Task: estimate the r2SCAN on r2SCAN+rVV10 geometries result for osmium-doped 2H-MoSe$_2$ (P63/mmc) at a doping level of 6.7×10²⁰ atoms/cm³ (4.17% Mo-site substitution) (bulk, supercell with neutral dopants, fixed undoped r2SCAN+rVV10 lattice, Wyckoff site symmetry mm2, spin-orbit coupling omitted) (remark: not checked against measurements; another form is close in energy, and other methods may prefer it).
Answer: ΔE of the lowest split CBM level (doped minus undoped) -0.098 eV, spectral weight of the lowest sublevel of the split CBM 48 %, doping-induced shift of the second-lowest level of the split conduction band edge 0.010 eV, spectral weight of the second-lowest level formed by splitting of the conduction band edge E$_c$ 30 %, shift of the third-lowest component of the split CBM relative to the undoped CBM 0.069 eV and share of spectral weight in the third-lowest sublevel of the split CBM 7 %

Task: estimate the HSE06 ΔSCF on r2SCAN geometries result for an In atom (with a share of the trapped electrons; neighbours O at 2.09, 2.25 and 2.32 Å; H at 2.21 Å; nearest metal In at 2.88 Å; 1.92 Å from the defect) at an O vacancy with one H 2.5 Å away (charge -1; as H on metal; the missing O was bonded to 3 In; the metals nearest to the vacant site are In at 1.9 Å, In at 2.2 Å, In at 2.4 Å, In at 2.5 Å and Ga at 3.6 Å) in amorphous oxide with a metal composition of In:Ga:Zn = 5:1:6 (remark: not checked against measurements; a learned potential made the glass; it may ionize in a larger cell; metals trap two of the electrons, and in HSE06 such forms are almost never as stable as charge +1; includes a lasting rearrangement of the glass; without the cell's charged background, about 0.2 eV higher per unit of positive charge).
Answer: XPS chemical shift ΔE$_b$ of the In 3d level relative to its mean in the defect-free film -0.15 eV

Task: estimate the HSE06 result for Zn$_{\mathrm{C}}$ in cubic diamond (C) (N↑ − N↓ equivalent to 3 μB at q = +1 and 2 μB at q = 0) (remark: the spin is unsure; such values missed their lab check).
Answer: emission FWHM at 0 K for electron capture in charge state +1 0.26 eV and PL band width W(0 K) for hole capture by the 0 state 0.26 eV

Task: estimate the optB86b-vdW on r2SCAN geometries result for Hf migration by the vacancy mechanism in ZrC (Fm-3m) (on Zr's site, paired with a vacancy of Zr) (remark: not checked against measurements; a lower resting form isn't counted; a lower path may be missing; activation energies built on it missed their lab check).
Answer: E$_m$ (3D) 4.88 eV and highest saddle-point energy for solute jumps, relative to the most stable solute–vacancy pair 4.85 eV

Task: estimate the ωB97M-V//r2SCAN+rVV10 result for CH3F adsorbed on bare monoclinic ZrO2(-111) (coverage 0.75 per nm², intact) (remark: not checked against measurements).
Answer: energy of adsorption, negative when adsorption is favorable -0.77 eV

Q: What does r2SCAN+rVV10 give for the etch step (*O)SiF3 + F(g) → *O• + SiF4(g) (F• breaking the last Si-O back bond, from the Si side; once the site has reacted with 2 HF) on α-cristobalite SiO2(101) with 4.9 F per nm² (1.63 nm² cell) (remark: this method missed its lab check on barriers; a barrierless path may exist; semilocal DFT tends to lower or remove radicals' barriers)?
A: The intrinsic activation energy (relative to the adsorbed reactant) is 0.27 eV, the transition state energy with respect to the separated reactants is 0.03 eV, the transition-state energy relative to the adsorbed products is 1.17 eV and the overall activation energy with desorption included, taken as the largest climb from any state to a later one is 0.41 eV.

Task: estimate the r2SCAN-D4/SMD//B3LYP-D4 result for cleavage of Ge–O in Ge(GeH$_3$)$_2$(OH)–OGeH$_3$ by H$_3$PO$_4$ (aq.), native Ge oxide cluster model (3 additional explicit water molecules, 1 M etchant, associative mechanism) (remark: this method missed its lab check; the change with temperature is unreliable).
Answer: base-10 logarithm of the per-bond Eyring rate in s⁻¹ at 80 °C and an etchant concentration of 1 mol L⁻¹ 5.5 and base-10 logarithm of the per-bond Eyring rate in s⁻¹ at 160 °C and an etchant concentration of 1 mol L⁻¹ 4.9

Q: What does r2SCAN give for an O atom (bonded to 3 Ga; 2.86 Å from the defect) (the higher in shift of 2 such) at interstitial H (charge +1; as a hydroxyl; nearest metals Ga at 2.3 Å, Ga at 2.4 Å, Ga at 2.4 Å, Ga at 2.5 Å and Ga at 2.9 Å) in amorphous Ga$_2$O$_3$ (a-Ga$_2$O$_3$) (remark: not checked against measurements; a learned potential made the glass; without the cell's charged background, about 0.2 eV higher per unit of positive charge; with the core hole its sign may differ)?
A: The initial-state O 1s core-level shift (CLS) from the mean O binding energy in the defect-free film is 0.36 eV and the initial-state chemical shift of the O 1s XPS binding energy from the same atom's defect-free value is 0.63 eV.

Q: What does PBEsol (partly with r2SCAN force constants) + T-matrix and Boltzmann transport give for F$_{\mathrm{Te}}$ in ZnTe (F$\bar{4}$3m, No. 216) (charge state +1, off-center F, free-carrier scattering neglected, defect concentration 1×10²⁰ cm⁻³) (remark: the same calculation in r2SCAN missed its lab check on dopants that give free carriers; the defect's scattering is probably a little low)?
A: The reduction in lattice thermal conductivity at room temperature is 69 % and the increase in inverse thermal conductivity at room temperature is 100 m K/kW.

Q: What does r2SCAN+rVV10 give for the etch step (*N)2(*NH)SiF + Cl(g) → (*N)2SiClF + *NH• (Cl• breaking the Si-N back bond (to *NH), from the Si side) on β-Si$_3$N$_4$(0001) slab whose surface carries 6.0 F atoms and 6.0 NH species per nm² (lateral cell area of 1.50 nm²) (remark: not checked against measurements; other bonds change too; without the halogen atom's spin-orbit coupling)?
A: The ΔE from the separated reactants to the product is 3.45 eV.

Task: estimate the rev-vdW-DF2 result for loss of CH$_3$ from adsorbed Nb(CH$_3$)$_3$Cl$_2$, giving Nb(CH$_3$)$_2$Cl$_2$* and CH$_3$*, on Si-terminated NbSi$_2$(10$\bar{1}$2) already carrying 6.5 CH$_3$ per nm² (simulation cell of 1.53 nm² in the surface plane) (remark: the barrier may be far too high, as the path may not begin at the reactant's lowest pose; the saddle has no imaginary mode on a rigid slab; the surface itself rearranges; the layer rearranges into a higher form than its reference, and a lower one may exist; may include a further rebuilding of the surface).
Answer: Nb–C distance in the transition state, breaking bond 3.18 Å, Q$_{ads}$^TS (Bader, net) -1.35 e and zero-point energy correction to the forward activation energy 0.10 eV

Task: estimate the PBEsol on HSE06 geometries result for F$_{\mathrm{i}}$-Li$_{\mathrm{Zn}}$ in InGaZnO$_4$ (P2/m, No. 10) (Ga and Zn ordered in rows, charge +1, spin 3/2, about C1 symmetry, nucleus: O with 1 Ga at 1.89 Å and 2 Zn at 2.00 to 2.02 Å, 5.77 Å from the atom with the most spin).
Answer: isotropic ¹⁷O hyperfine constant A$_{iso}$ -11.1 MHz, anisotropic ¹⁷O hyperfine coupling constant b (A∥ = a + 2b) -21.8 MHz, quadrupolar coupling constant χ of oxygen-17 -5.15 MHz and spin-up minus spin-down electron count in the atom's Voronoi cell 0.410 electrons

Q: What does r2SCAN-D4//ωB97X-D3(BJ) give for the vapor-phase ligand metathesis of SiH$_3$I with BH$_3$ giving SiH$_4$ and BH$_2$I (remark: not checked against measurements)?
A: The reaction enthalpy ΔH$_r$ (298 K) is -2.7 kJ/mol.

Task: estimate the r2SCAN result for N$_{\mathrm{O}}$-Mg$_{\mathrm{Al}}$ in θ-Al$_2$O$_3$ (most stable configuration of each charge state) (remark: the supercell may bias an open shell's anisotropy; not checked against measurements).
Answer: lowest eigenvalue of the elastic dipole tensor in charge state +1, with the Fermi level at the VBM (positive for lattice expansion) 1.4 eV, intermediate principal value of the elastic dipole tensor (positive = expansive) for charge state +1, Fermi level at the VBM 16.0 eV and largest elastic dipole eigenvalue at charge +1, Fermi energy at the valence-band maximum (positive if the lattice expands) 17.0 eV

Task: estimate the rev-vdW-DF2//r2SCAN+rVV10 result for the reaction NH2(g) + H* → NH3(g) (abstraction by a radical) at a surface In atom on H-covered InN(0001) (H on three top atoms in four, 1.30 nm² cell) (remark: not checked against measurements; its electronic state is in doubt).
Answer: E$_{rxn}$ (separated products vs. separated reactants) -2.53 eV, product-complex energy relative to the separated reactants (products adsorbed, not yet desorbed) -3.85 eV and desorption energy of the gas-phase product 1.32 eV

Q: What does r2SCAN give for zirconium interstitial in amorphous Ru$_{37}$Ta$_{37}$N$_{26}$ (seeded in the largest open-volume sites and relaxed, site-averaged) (remark: a learned potential made the glass)?
A: The net Bader charge on Zr in the relaxed resting position is 1.85 e, the V$_{Bader}$(Zr) at the energy minimum is 11.8 Å3, the local moment on the Zr atom at its resting site is 0 μ_B and the distance from Zr to its nearest neighbor at rest is 2.11 Å.

Q: What does optB88-vdW//rev-vdW-DF2 give for the reaction cyclo[C(CH2)CCHCHCH]* → cyclo[C(CH2)CCCHCH]* + H* on Al-terminated D023-ZrAl3(110) (remark: not checked against measurements)?
A: The reaction energy with each species adsorbed separately is -0.20 eV.

Task: estimate the PBE0-D3(BJ)/SMD//B3LYP-D4 result for hydrolysis of the In–Sb bond in the InSb cluster model In(OH)$_2$(H$_2$O)-SbH$_2$ by H2O in aqueous solution (3 further explicit waters, in pure water, an alternative to the lowest path found, hydrolysis) (remark: this method missed its lab check; rough, as a constrained structure stands in for a saddle; the metal has fewer neighbors than in many solids, so may react far more easily than its film; the metal may hold too few waters; ωB97M-V's barriers on metals are below measured ones).
Answer: ΔG‡ at 25 °C (maximum rise in G from the reactants or any prior minimum) 123.3 kJ/mol

Task: estimate the BEEF-vdW on rev-vdW-DF2 geometries result for an ordered monolayer of the sulfonic acid C12H26O3S (R-SO3H → RSO3* + ½ H2, R = dodecyl) on bare RuAl(110) (3.99 molecules per nm², 1 per cell) (remark: not checked against measurements; r2SCAN+rVV10's magnetism here may be an artefact).
Answer: grafting energy per molecule from the vapour onto the ungrafted surface (favourable when negative) -2.04 eV and WF of the uncoated surface 4.91 eV

Task: estimate the one-shot HSE06 on r2SCAN+rVV10 orbitals and geometries result for a free-standing (101) film of 6 cation layers cut from tetragonal (P42/nmc) Hf0.5Zr0.5O2 (indexed on a 3.6 × 3.6 × 5.2 Å cell, Hf and Zr in alternate planes, bare, doped with 2 Ga for Hf and 1 O vacancy per 45 Å² cell, dopants in the second cation layer) (remark: not checked against measurements; the doped film is only metastable).
Answer: doping energy per Ga atom, β-Ga$_2$O$_3$ source and m-HfO$_2$ sink 0.443 eV per Ga

Task: estimate the HSE06 result for a Zr atom (bonded to 1 H at 2.00 Å and 6 O at 2.06 to 2.20 Å; bonded to the added H; 1.6 Å into the orthorhombic Hf0.5Zr0.5O2 from the interface) at an O vacancy with added 2 H (charge +2; at the interface) in a stack of orthorhombic Hf0.5Zr0.5O2(100) on amorphous SiO2 (remark: one small model of the interface; the alloy is an ordered stand-in).
Answer: Zr IAO charge (ground state) 1.55 e

Q: What does RPBE on r2SCAN geometries give for vacancy-mediated migration of Bi in Mo (Im$\bar{3}$m, No. 229) (substitutional on the Mo site, paired with V_Mo) (remark: the same calculation in r2SCAN missed its lab check on differences between solutes)?
A: The diffusion activation energy at the equilibrium vacancy concentration is 3.61 eV and the E$_a$ for diffusion at constant c$_v$ is 0.82 eV.

Task: estimate the LAK with a full core hole on r2SCAN geometries result for an O atom (neighbours Zn at 1.94 Å (which has 4 O), Zn at 2.02 Å (4 O), Zn at 2.13 Å (3 O), In at 2.15 Å (5 O); 2.59 Å from the defect) at an O vacancy (charge 0; the missing O was bonded to 1 In and 3 Zn; nearest metals Zn at 1.5 Å, Zn at 1.6 Å, Zn at 1.6 Å, In at 2.4 Å and Zn at 3.6 Å) in amorphous oxide with a metal composition of In:Ga:Zn = 1:1:4 (1 eV broadening applied, energy calibrant: measured ZnO peak) (remark: not checked against measurements; a learned potential made the glass).
Answer: cross section at the 1st of 2 maxima in the O K-edge NEXAFS spectrum 1.21 Mb and σ$_{abs}$ at O K-edge peak 2 of 2 0.47 Mb

Q: What does B3LYP-D4/C-PCM with no outer waters give for [Cd(C$_3$H$_4$N$_2$)$_2$(H$_2$O)$_4$]²⁺ in aqueous solution (octahedral, singlet, ligand bound by 2 ring N, protonated at ring N ×2; ligand, in any protonation state: pyrazole)?
A: The Cd–N(ring) bond length is 2.274 Å, the min. Cd–water bond length is 2.365 Å and the Cd–H2O bond length (max) is 2.427 Å.

Q: What does r2SCAN + Kubo-Greenwood on PBEsol geometries give for randomly distributed Ni_Co substitutional defects in CoSi$_2$ (Fm$\bar{3}$m, No. 225) (25.1 defects per 100 lattice sites, i.e. 75% of the Co sublattice, static lattice, directionally averaged) (remark: the extrapolation to zero broadening is over 20% unsure; functionals differ widely on it)?
A: The electrical resistivity in the T → 0 limit is 4.1 uOhm cm and the concentration-normalised residual resistivity of the defects is 0.16 μΩ cm per % of sites.

Q: What does rev-vdW-DF2 with HSE06 band edges give for O$_{\mathrm{i}}$ in tellurobismuthite (Bi$_2$Te$_3$) (chemical potentials referenced to the elemental phases) (remark: a lower state may be missing; not checked against measurements)?
A: The midgap formation energy is -0.61 eV and the defect charge state q (E$_F$ at midgap) is 0.00 e.

Q: What does r2SCAN give for Cl diffusion along the Σ3 (112)[1-10] symmetric tilt grain boundary in fcc Rh (remark: this method missed its lab check)?
A: The segregation energy relative to the most stable site in bulk Rh (negative = favourable) is -1.13 eV.

Task: estimate the ωB97X-D3(BJ) result for the gas-phase protolysis Ni(CH2CHCH2)Cp + CH3CH(CH3)OH → Ni(CH3CH(CH3)O)Cp + CH3CHCH2.
Answer: entropy of activation at 298 K and 1 bar relative to the separated reactants on the triplet path -158.8 J/(mol K) and zero-point energy contribution to the activation enthalpy relative to the separated reactants on the triplet pathway -12.8 kJ/mol

Task: estimate the r2SCAN+rVV10 result for a stepped Al(100) surface with a single Pd adatom at a close-packed step (remark: this method missed its lab check on metal adatoms).
Answer: atomic adsorption energy at the ascending step edge, relative to the free atom (negative if bound) -5.575 eV

Q: What does HISS give for F$_{\mathrm{i}}$-P$_{\mathrm{N}}$ in wurtzite GaN (spin-polarized, total moment 0 μB at charge state +3 and 1 μB at charge state +2, not the lowest-energy structure but a metastable one at charge state +2) (remark: it has rearranged away from the named sites; one charge is never the lowest (negative U); such values missed their lab check)?
A: The E$_{rel}$ (q = +3, from the q = +2 geometry) is 1.32 eV, the Huang–Rhys factor in charge state +3, starting from the geometry of charge state +2 is 50, the ħω_eff, charge state q = +3, along the +3/+2 configuration coordinate is 24 meV, the ħω_eff, charge state q = +2, along the +3/+2 configuration coordinate is 26 meV and the PL band width W(0 K) for hole capture by the +2 state is 0.48 eV.

Q: What does ωB97X-D3(BJ) give for the gas-phase reaction MoCp2 + B(OH)(OSiH3)2 → MoH(OB(OSiH3)2)Cp2 (second reactant: a molecular model of boron's hydroxyl; surface modeled: silica)?
A: The Hirshfeld charge at the Mo center of the product is 0.51 e.

Task: estimate the r2SCAN result for a Zn atom (bonded to 4 O; 3.30 Å from the defect) at an O vacancy (charge +2; the missing O was bonded to 1 Ga and 3 Zn; nearest metals Zn at 1.7 Å, Ga at 2.3 Å, Ga at 2.6 Å, Zn at 2.8 Å and Zn at 2.8 Å) in amorphous In-Ga-Zn oxide (In:Ga:Zn = 1:3:6) (remark: such values missed their lab check; a learned potential made the glass; includes a lasting rearrangement of the glass).
Answer: ⁶⁷Zn C_Q -20.6 MHz and η$_Q$ 0.56